At the SevenNet-0 (machine-learned potential) level, Bi₂TlIn (I4̄2d) (remark: without LO-TO splitting) shows a top zone-centre optical mode of 127 cm-1.
According to HSE06, AgSc₃Lu₂Se₈ (R3m) has a computed bandgap energy of 2.3 eV.
At the r²SCAN+rVV10 level, Pd₂Si₃ (P6₃/mmc) (+1.2% uniaxial strain along [0001]) shows an average DOS within approximately ±0.2 eV of the Fermi level of 0.259 states/eV per atom, an energy relative to the unstrained structure of 1.231 meV per atom and a σ_uniaxial (tensile > 0) of 1.955 GPa.
At the LAK level, Sr2AuSi (Amm2) (remark: doubtful: it includes the strain energy of another functional's geometry) shows a ΔH_f of -0.5 eV/atom.
Experimentally, Cu3N (Pm-3m) has a smallest direct gap of 1.77 eV (direct Tauc gap, N-rich film sputtered in N2+Ar at 3.5 Pa, surface oxidised, transmission). According to r²SCAN+rVV10, cubic Cu₃N (+3% uniaxial strain along [111]) (remark: doubtful: the gap is so narrow that the bands may be crossed or inverted) has a computed smallest direct gap of 0.502 eV.
At the PBEsol level, Be₃Ba₃AsP₂H₃ (R3) shows a m_h* (harmonic average over directions) of 2.177 mₑ, a G_VRH of 47.12 GPa, a Hill Young's modulus E_H of 112.8 GPa, a highest zone-center phonon frequency of the computed cell of 1479 cm-1, an energy relative to the composition-weighted average of BaBePH and BaBeAsH in their P3m1 forms of 0.059 meV per atom and an isotropic Poisson ratio (VRH) of 0.197.
According to TASK, Bi₂BaO₆ (P3̄1m) has an electron band mass of 0.61 mₑ.
At the LDA (VWN) level, Ta3TeS (Cmcm) shows an average DOS within approximately ±0.4 eV of the Fermi level of 0.599 states/eV per atom.
According to HSE06, AlGaMgSe₃Te (P1) has a ΔH_f of -0.9 eV/atom.
At the PBEsol level, IrYPO (P4/nmm) shows a C33 of 149.0 GPa, a C44 of 39.05 GPa, an isotropic Poisson ratio (VRH) of 0.297, a longitudinal wave speed c_L in a polycrystal of 4.913 km s⁻¹, a transverse sound velocity v_t of the polycrystalline aggregate of 2.640 km s⁻¹ and a Debye temperature from elastic constants of 354.3 K.
According to r²SCAN, Ti3VW2Rh3Ga3 (Imm2) (remark: not the ground state) has a density ρ of 10.13 g cm⁻³, a nearest-neighbor distance averaged over all atoms of 2.664 Å, a lattice parameter along the a axis of 4.387 Å, a b of 13.17 Å, a lattice constant c of 6.128 Å and an average distance between V and its 8 nearest neighbours of 2.684 Å.
At the revM11 level, Ba2PtO4 (Pbam) shows a computed bandgap energy of 7.7 eV.